Simulation summary

MnRbFr2O4 (space group Imm2) by r²SCAN+U shifted to the HSE06 gap → refractive index at 589 nm (along a) 1.85, refractive index at 589 nm (along b) 1.86, refractive index at 589 nm (along c) 1.86
SnBa2AsP (space group P2_1/m) by r²SCAN+rVV10 shifted to the HSE06 gap → refractive index at 589 nm (nearly perpendicular to the ab plane) 3.48, refractive index at 589 nm (along b) 3.91, refractive index at 589 nm (at 3° from a) 4.51
BiF5 (space group I4/m) by r²SCAN+rVV10 shifted to the HSE06 gap → refractive index at 589 nm (across c) 1.72, refractive index at 589 nm (along c) 1.59
C26H24CdF2N8O10 (space group P-1) by r²SCAN+rVV10 shifted to the HSE06 gap → refractive index at 589 nm (at 24° from a) 1.53, refractive index at 589 nm (nearly perpendicular to the ac plane) 1.87, refractive index at 589 nm (at 23° from c) 1.94
Hg3Cs2S4 (space group Ibam) by r²SCAN+rVV10 shifted to the HSE06 gap → refractive index at 589 nm (along a) 2.48, refractive index at 589 nm (along b) 2.34, refractive index at 589 nm (along c) 2.42
C22H42 (space group P-1) by r²SCAN+rVV10 shifted to the HSE06 gap → refractive index at 589 nm (at 31° from a) 1.60, refractive index at 589 nm (at 49° from b) 1.63, refractive index at 589 nm (at 26° from c) 1.71
Li7Nb8O24 (space group P1) by r²SCAN shifted to the HSE06 gap → refractive index at 589 nm (at 32° from c) 2.23, refractive index at 589 nm (at 13° from a) 2.29, refractive index at 589 nm (at 15° from b) 2.51
Cs2U2W2O13 (space group P-1) by r²SCAN shifted to the HSE06 gap → refractive index at 589 nm (at 5° from c) 1.88, refractive index at 589 nm (at 21° from a) 1.92, refractive index at 589 nm (at 41° from b) 1.92
In2Cs4S5 (space group P-1) by r²SCAN+rVV10 shifted to the HSE06 gap → refractive index at 589 nm (at 11° from a) 2.04, refractive index at 589 nm (nearly perpendicular to the ac plane) 2.07, refractive index at 589 nm (at 32° from c) 2.13
LiTlSe2 (space group I-42d) by r²SCAN+rVV10 shifted to the HSE06 gap → refractive index at 589 nm (across c) 3.16, refractive index at 589 nm (along c) 3.11
CdReO4Br (space group C2/m) by r²SCAN shifted to the HSE06 gap → refractive index at 589 nm (along b) 1.87, refractive index at 589 nm (at 29° from c) 1.92, refractive index at 589 nm (at 56° from a) 1.93
TaS2Br2 (space group P-1) by r²SCAN+rVV10 shifted to the HSE06 gap → refractive index at 589 nm (at 16° from c) 2.40, refractive index at 589 nm (at 56° from b) 2.57, refractive index at 589 nm (at 26° from a) 2.64
Li4NiRuO6 (space group C2) by r²SCAN+U shifted to the HSE06 gap → refractive index at 589 nm (at 5° from c) 2.33, refractive index at 589 nm (nearly perpendicular to the bc plane) 2.76, refractive index at 589 nm (along b) 2.80
K2Mo2O7 (dipotassium dimolybdate) (space group C2/m) by r²SCAN shifted to the HSE06 gap → refractive index at 589 nm (at 17° from a) 1.70, refractive index at 589 nm (along b) 1.81, refractive index at 589 nm (at 28° from c) 1.82
Ag5CeBa2S6 (space group C2/m) by r²SCAN shifted to the HSE06 gap → refractive index at 589 nm (along b) 2.42, refractive index at 589 nm (at 34° from a) 2.43, refractive index at 589 nm (at 39° from c) 2.49
Mn2NiAg2S6 (space group C2/m) by r²SCAN shifted to the HSE06 gap → refractive index at 589 nm (along b) 2.27, refractive index at 589 nm (at 6° from a) 3.04, refractive index at 589 nm (nearly perpendicular to the ab plane) 3.82
W2O2Te3Se4Cl8 (space group Cc) by r²SCAN+U+rVV10 shifted to the HSE06 gap → refractive index at 589 nm (at 23° from a) 2.86, refractive index at 589 nm (along b) 2.90, refractive index at 589 nm (at 12° from c) 3.19
AgCaTeF (space group P4/nmm) by r²SCAN shifted to the HSE06 gap → refractive index at 589 nm (across c) 2.83, refractive index at 589 nm (along c) 2.78
Fe2NaCl8 (space group C2/m) by r²SCAN+U+rVV10 shifted to the HSE06 gap → refractive index at 589 nm (at 22° from a) 1.57, refractive index at 589 nm (along b) 1.78, refractive index at 589 nm (at 11° from c) 2.10
InTe (space group R3m) by r²SCAN+rVV10 shifted to the HSE06 gap → refractive index at 589 nm (across c) 3.46, refractive index at 589 nm (along c) 3.54
CuInHfTe2Se (space group Cmcm) by r²SCAN+rVV10 shifted to the HSE06 gap → refractive index at 589 nm (along a) 4.82, refractive index at 589 nm (along b) 4.72, refractive index at 589 nm (along c) 4.95
WSnPbO6 (space group P-31c) by r²SCAN shifted to the HSE06 gap → refractive index at 589 nm (across c) 2.32, refractive index at 589 nm (along c) 2.31
AgTlLiCl3 (space group P2_1/m) by r²SCAN+rVV10 shifted to the HSE06 gap → refractive index at 589 nm (at 49° from c) 2.01, refractive index at 589 nm (along b) 2.01, refractive index at 589 nm (at 28° from a) 2.06
C11H17N5O (space group P-1) by r²SCAN+rVV10 shifted to the HSE06 gap → refractive index at 589 nm (at 41° from b) 1.60, refractive index at 589 nm (nearly perpendicular to the ab plane) 1.66, refractive index at 589 nm (at 40° from a) 1.71
Dy2Te4SO14 (space group P-1) by r²SCAN shifted to the HSE06 gap → refractive index at 589 nm (at 18° from b) 1.94, refractive index at 589 nm (at 41° from c) 2.02, refractive index at 589 nm (at 20° from a) 2.06
CoAgF4 (space group Cmmm) by r²SCAN+U shifted to the HSE06 gap → refractive index at 589 nm (along a) 3.30, refractive index at 589 nm (along b) 1.74, refractive index at 589 nm (along c) 2.02
SnCeLiCl6 (space group P-31c) by r²SCAN+U shifted to the HSE06 gap → refractive index at 589 nm (across c) 1.83, refractive index at 589 nm (along c) 1.81
CoZnTeO6 (space group P-31c) by r²SCAN+U shifted to the HSE06 gap → refractive index at 589 nm (across c) 2.66, refractive index at 589 nm (along c) 2.36
ReCs5O6 (space group C2/m) by r²SCAN shifted to the HSE06 gap → refractive index at 589 nm (at 7° from a) 2.05, refractive index at 589 nm (along b) 2.06, refractive index at 589 nm (nearly perpendicular to the ab plane) 2.09
Pb2NaKF6 (space group P2_1/c) by r²SCAN shifted to the HSE06 gap → refractive index at 589 nm (at 21° from c) 1.66, refractive index at 589 nm (along b) 1.69, refractive index at 589 nm (at 14° from a) 1.69
C12H8CoN10 (space group C2/m) by r²SCAN+rVV10 shifted to the HSE06 gap → refractive index at 589 nm (nearly perpendicular to the ab plane) 1.75, refractive index at 589 nm (along b) 1.82, refractive index at 589 nm (at 5° from a) 1.88
ThLiCsF6 (space group P312) by r²SCAN shifted to the HSE06 gap → refractive index at 589 nm (across c) 1.44, refractive index at 589 nm (along c) 1.42